DFT results

TaWS4 (space group R3m), 2:2 superlattice by OFR2 => density of states N(E) averaged over approximately E_F ± 0.4 eV 0.332 states/eV per atom
Hf2Zr2RuRh3 (space group Amm2), 1 + 1 superlattice by MS0 => density of states N(E) averaged over approximately E_F ± 0.4 eV 0.431 states/eV per atom
Cr2Ru5Rh5 (space group Pmma), 2:2 superlattice by PBEsol => density of states N(E) averaged over approximately E_F ± 0.4 eV 1.117 states/eV per atom
PuGa2 (space group P6/mmm) by r²SCAN-L => density of states N(E) averaged over approximately E_F ± 0.4 eV 1.099 states/eV per atom, spin polarization around the Fermi energy 49.67 %, maximum local spin moment 5.288 Bohr magnetons